Simulation summary

DFT (r2SCAN) run on BaHg2 (Imma), neutral Ba vacancy, 24-atom cell finished: mean outward shift of the defect site's first shell of neighbours = -0.042 Å, largest shift of a host atom = 0.171 Å
DFT (r2SCAN) run on Ca₆Au₅Cu (C2/m, monoclinic), neutral Cu antisite on the Ca site (next to 6 Au and 2 Cu), 36-atom cell finished: mean outward shift of the defect site's first shell of neighbours = -0.407 Å, largest shift of a host atom = 0.946 Å
DFT (r2SCAN) run on Ba₂YB₂O₆Cl (P2₁/m, monoclinic), neutral vacant O site (site 3 of 4), 48-atom cell finished: mean outward shift of the defect site's first shell of neighbours = -0.196 Å, largest shift of a host atom = 0.198 Å
DFT (r2SCAN) run on GaB₅P₆ (Cm, monoclinic), neutral B antisite on the P site (site 2 of 6), 24-atom cell (remark: doubtful: the result may have an error that comes from the set-up or the analysis) finished: mean outward shift of the defect site's first shell of neighbours = -0.145 Å
DFT (r2SCAN) run on LaPdIn (P31m, trigonal), neutral Pd antisite on the La site, 27-atom cell finished: mean outward shift of the defect site's first shell of neighbours = -0.093 Å, largest shift of a host atom = 0.526 Å
DFT (r2SCAN) run on In7N2PAs4 (Imm2), neutral P-on-In antisite (site 1 of 7), 28-atom cell (remark: doubtful: a label or description may not fit the structure that was computed) finished: mean outward shift of the defect site's first shell of neighbours = -0.649 Å
DFT (r2SCAN) run on Mg₄CdZnSe₆ (P2/m, monoclinic), neutral vacant Se site (site 4 of 4), 24-atom cell finished: mean outward shift of the defect site's first shell of neighbours = 0.035 Å, largest shift of a host atom = 0.059 Å
DFT (r2SCAN) run on ScPt₂Zn (I4/mmm, tetragonal), neutral vacant Zn site, 32-atom cell finished: mean outward shift of the defect site's first shell of neighbours = -0.025 Å, largest shift of a host atom = 0.142 Å
DFT (r2SCAN) run on Y₂MnZrS₆ (R3, rhombohedral), neutral Zr antisite on the Y site (site 2 of 2), 30-atom cell finished: mean outward shift of the defect site's first shell of neighbours = -0.096 Å, largest shift of a host atom = 0.172 Å
DFT (r2SCAN) run on LiLuPdGe (F4̄3m, cubic), neutral Li antisite on the Ge site, 32-atom cell finished: mean outward shift of the defect site's first shell of neighbours = 0.029 Å, largest shift of a host atom = 0.029 Å
DFT (r2SCAN) run on CaLa₂InO (P4/mmm, tetragonal), neutral In antisite on the La site, 30-atom cell finished: mean outward shift of the defect site's first shell of neighbours = 0.129 Å, largest shift of a host atom = 0.156 Å
DFT (r2SCAN) run on ordered Sn₀.₄₃₇₅Si₀.₀₆₂₅Ge₀.₅ (P1, triclinic), neutral vacant Ge site (site 6 of 8), 32-atom cell finished: mean outward shift of the defect site's first shell of neighbours = -0.304 Å, largest shift of a host atom = 0.675 Å
DFT (r2SCAN) run on MgZn₃S₃Te (Pm, monoclinic), neutral vacant Zn site (site 2 of 3), 32-atom cell finished: mean outward shift of the defect site's first shell of neighbours = -0.029 Å, largest shift of a host atom = 0.334 Å
r2SCAN+rVV10 run on W₂MoVSe₈ (Pmm2, orthorhombic), neutral vacant W site (site 2 of 2), 24-atom cell finished: mean outward shift of the defect site's first shell of neighbours = 0.007 Å, largest shift of a host atom = 0.087 Å
DFT (r2SCAN) run on Ba2V5O9 (P4/mmm), neutral Ba-on-V antisite (6-fold site), 32-atom cell finished: mean outward shift of the defect site's first shell of neighbours = 0.306 Å, largest shift of a host atom = 0.422 Å
DFT (r2SCAN) run on CrMo₃C₂N₂ (P3m1, trigonal), neutral N antisite on the C site (next to 6 Mo), 32-atom cell finished: mean outward shift of the defect site's first shell of neighbours = 0.005 Å, largest shift of a host atom = 0.017 Å
DFT (PBEsol) run on LaNi4Au (P-6m2), neutral La vacancy, 36-atom cell finished: mean outward shift of the defect site's first shell of neighbours = -0.011 Å, largest shift of a host atom = 0.393 Å
DFT (r2SCAN) run on RhZnSb (F4̄3m, cubic), neutral vacant Rh site, 24-atom cell finished: mean outward shift of the defect site's first shell of neighbours = -0.067 Å, largest shift of a host atom = 0.072 Å
DFT (r2SCAN) run on Ir₄Ni₅ (I4/mmm, tetragonal), neutral vacant Ni site (next to 8 Ir and 4 Ni), 27-atom cell finished: mean outward shift of the defect site's first shell of neighbours = -0.029 Å, largest shift of a host atom = 0.061 Å
DFT (PBEsol) run on Fe₅Co (P4/mmm, tetragonal), neutral vacant Co site, 24-atom cell finished: mean outward shift of the defect site's first shell of neighbours = -0.067 Å, largest shift of a host atom = 0.068 Å
DFT (r2SCAN) run on Y₂C electride, neutral vacant C site, 36-atom cell finished: mean outward shift of the defect site's first shell of neighbours = 0.114 Å, largest shift of a host atom = 0.117 Å
DFT (r2SCAN) run on In7N6As (P1), neutral N vacancy (site 3 of 6), 28-atom cell finished: mean outward shift of the defect site's first shell of neighbours = -0.022 Å, largest shift of a host atom = 0.211 Å
DFT (r2SCAN) run on Pd₉AuSn₂ (P4/mmm, tetragonal), neutral vacant Pd site (site 1 of 4), 24-atom cell finished: mean outward shift of the defect site's first shell of neighbours = -0.026 Å, largest shift of a host atom = 0.043 Å
DFT (PBEsol) run on Sc₂FeSiSn (C2/m, monoclinic), neutral Sn antisite on the Fe site, 30-atom cell finished: mean outward shift of the defect site's first shell of neighbours = 0.260 Å, largest shift of a host atom = 0.364 Å